compound	case	theory	remark	reaction energy of filling the O vacancy (negative if favourable) (from ½N2, charge 0 when empty and -1 when filled, Fermi level at the conduction band minimum) [eV]	reaction energy of filling the O vacancy (negative if favourable) (from ½N2, charge +2 when empty and -1 when filled, Fermi level at the conduction band minimum) [eV]
nitrogen incorporated in place of oxygen in the amorphous InGaZnO₄ network	O site with Ga–O = 2.02 Å and In–O = 2.11, 2.16, 2.29 Å before defect formation	HISS	a learned potential made the glass; not checked against measurements, and a related check on crystals missed; one site in one model	-0.42	-0.20